Calculated properties

At the rev-vdW-DF2 level, adsorbed HI on Ir(111) with preadsorbed CO at 7.8 per nm² (1.03 nm² cell) (remark: the layer rearranges into a higher form than its reference, and a lower one may exist; an adsorbed state may be short-lived) shows a shortest bond from adsorbate I to surface Ir of 2.78 Å and a I-H bond length within the adsorbate of 1.66 Å.